DFT results

| Formula | System | Functional | Remark | Reaction energy E<sub>rxn</sub>, non-interacting separate adsorbates [eV] |
|---|---|---|---|---|
| CHCC* → CCC* + H* on the Al-terminated Al<sub>3</sub>Ta(110) surface | - | optB88-vdW//rev-vdW-DF2 | not checked against measurements | 0.36 |
| the reaction CH3CHCH2* → CH2CHCH2* + H* on Rh(111) precovered with 9.9 CO per nm² | 1.01 nm² cell | optB88-vdW//rev-vdW-DF2 | not checked against measurements | -0.17 |
| the reaction CH2C(CH)O* → CH2CCH* + O* on Si-terminated NiSi2(111) | - | r²SCAN+rVV10//rev-vdW-DF2 | not checked against measurements | 0.52 |
| the reaction OH* → H* + O* on Ru(10-15) precovered with 8.9 O per nm² | 1.35 nm² cell | RPBE//rev-vdW-DF2 | not checked against measurements; the layer rearranges into a higher form than its reference, and a lower one may exist; the search may have missed a lower arrangement of the layer | 0.93 |